{"formula": "Mn2IrPd2", "sg": "Cmmm", "case": "(151) facet", "xc": "DFT-r2SCAN", "work function φ [eV]": 4.76}
{"formula": "Ti3FeCo4B2", "sg": "P4/mbm", "xc": "DFT-r2SCAN", "remark": "the magnetic order is undecided", "max. atomic moment [μB]": 1.06, "magnetization [T]": 0.15, "Fermi-level spin polarization magnitude [%]": 78}
{"formula": "BeSO4", "sg": "I-4", "xc": "DFT-r2SCAN", "modulus of elasticity in shear [GPa]": 37, "Young's modulus [GPa]": 83}
{"formula": "B2 TiTc", "case": "(221) facet", "xc": "DFT-r2SCAN", "surface energy [J m⁻²]": 2.88}